Calculated properties

| Formula | Space group | System | Method | Remark | Result |
|---|---|---|---|---|---|
| monoclinic CoZr2Ge | P21/m | - | HSE06 | - | D(E) averaged from about 0.2 eV below to about 0.2 eV above E_F 0.752 states/eV per atom |
| hexagonal InTi2 | P63/mmc | (11-20) facet, film thickness 9.4 Å | PBEsol | - | D(E) averaged from about 0.2 eV below to about 0.2 eV above E_F 1.507 states/eV per atom |
| tetragonal MgCaSb | I4/mmm | (100) facet, film thickness 8.8 Å | PBEsol | - | D(E) averaged from about 0.2 eV below to about 0.2 eV above E_F 0.410 states/eV per atom |
| orthorhombic VZr2N3 | Immm | - | r2SCAN | - | D(E) averaged from about 0.2 eV below to about 0.2 eV above E_F 0.342 states/eV per atom; degree of spin polarisation around E_F 30.31 %; max. atomic spin moment m_s 1.940 Bohr magnetons |
| CsVSe2 | C2/c | (100) surface, 10.5 Å film | r2SCAN | - | D(E) averaged from about 0.2 eV below to about 0.2 eV above E_F 0.451 states/eV per atom; degree of spin polarisation around E_F 99.97 %; max. atomic spin moment m_s 2.042 Bohr magnetons |
| CoPt | P4/nmm | (001) surface, 14.4 Å film | PBEsol | - | D(E) averaged from about 0.2 eV below to about 0.2 eV above E_F 1.111 states/eV per atom; degree of spin polarisation around E_F -50.86 %; max. atomic spin moment m_s 1.882 Bohr magnetons |
| orthorhombic SnNi2As | Pmmn | (001) facet, film thickness 19.5 Å | r2SCAN+rVV10 | - | D(E) averaged from about 0.2 eV below to about 0.2 eV above E_F 0.558 states/eV per atom |
| cubic CuGd | Pm-3m | (110) facet, film thickness 14.6 Å | PBEsol | - | D(E) averaged from about 0.2 eV below to about 0.2 eV above E_F 1.055 states/eV per atom; degree of spin polarisation around E_F -11.88 %; max. atomic spin moment m_s 7.032 Bohr magnetons |
| orthorhombic CoTi | Cmcm | - | LDA | - | D(E) averaged from about 0.2 eV below to about 0.2 eV above E_F 0.586 states/eV per atom |
| tetragonal Ir3Hf2Mg | P4/mmm | (101) facet, film thickness 12.0 Å | r2SCAN+SOC | - | D(E) averaged from about 0.2 eV below to about 0.2 eV above E_F 0.415 states/eV per atom |
| orthorhombic Mo8WTa3 | Immm | (001) facet, film thickness 4.8 Å | PBEsol | - | D(E) averaged from about 0.2 eV below to about 0.2 eV above E_F 1.844 states/eV per atom |
| orthorhombic InAg3 | Pmmn | (001) facet, film thickness 5.1 Å | PBEsol | - | D(E) averaged from about 0.2 eV below to about 0.2 eV above E_F 0.360 states/eV per atom |
| orthorhombic Cu5Au6 | Immm | (001) facet, film thickness 11.8 Å | HSEsol | - | D(E) averaged from about 0.2 eV below to about 0.2 eV above E_F 0.228 states/eV per atom |
| SnAuNiSb | - | (11-20) film, film thickness ~10 Å, plane indexed on the ordered lattice, Ge replacing the outermost Sn atoms | PBEsol | - | D(E) averaged from about 0.2 eV below to about 0.2 eV above E_F 0.539 states/eV per atom |
| monoclinic WLuO4 | P2/c | (010) facet, film thickness 16.4 Å | PBEsol | - | D(E) averaged from about 0.2 eV below to about 0.2 eV above E_F 0.560 states/eV per atom |
| Au4BaAs2 | - | (100) film, film thickness ~12 Å, plane indexed on the ordered lattice, Cu replacing the outermost Au atoms | PBEsol | - | D(E) averaged from about 0.2 eV below to about 0.2 eV above E_F 0.386 states/eV per atom |
| Fe2Co3 | - | (0001) film, about 8 Å thick ({111} on the underlying cubic axes) | r2SCAN | - | D(E) averaged from about 0.2 eV below to about 0.2 eV above E_F 0.670 states/eV per atom; degree of spin polarisation around E_F -58.82 %; max. atomic spin moment m_s 2.911 Bohr magnetons |
| tetragonal Au3Hf2 | P4/nmm | (110) facet, film thickness 9.9 Å | PBEsol | - | D(E) averaged from about 0.2 eV below to about 0.2 eV above E_F 0.490 states/eV per atom |
| orthorhombic SnSi4C2Ge3 | Imm2 | - | r2SCAN+D3(BJ) | doubtful | D(E) averaged from about 0.2 eV below to about 0.2 eV above E_F 0.116 states/eV per atom |
| cubic Sc6Si2C | Fm-3m | (111) facet, film thickness 10.0 Å | PBEsol | - | D(E) averaged from about 0.2 eV below to about 0.2 eV above E_F 1.131 states/eV per atom |
| PtPd6Au2 | C2/m | (100) surface, 16.7 Å film | PBEsol | - | D(E) averaged from about 0.2 eV below to about 0.2 eV above E_F 1.616 states/eV per atom |
| tetragonal GaCuZr4 | P4/mcc | (101) facet, film thickness 4.1 Å | EV93 | - | D(E) averaged from about 0.2 eV below to about 0.2 eV above E_F 1.242 states/eV per atom |
| CeCuAl | P-62m | - | rMS-RPBEl | - | D(E) averaged from about 0.2 eV below to about 0.2 eV above E_F 1.914 states/eV per atom; degree of spin polarisation around E_F 74.02 %; max. atomic spin moment m_s 0.714 Bohr magnetons |
| orthorhombic Hf3SiC | Cmcm | (110) facet, film thickness 13.0 Å | r2SCAN | - | D(E) averaged from about 0.2 eV below to about 0.2 eV above E_F 0.517 states/eV per atom |